At the DFT-r2SCAN level, NbMnNi2 in No. 123 shows an elastic constant (C11) of 233 GPa, an elastic constant (C12) of 140 GPa, an elastic constant (C13) of 138 GPa, an elastic constant (C33) of 320 GPa, an elastic constant (C44) of 127 GPa and an elastic constant (C66) of 114 GPa.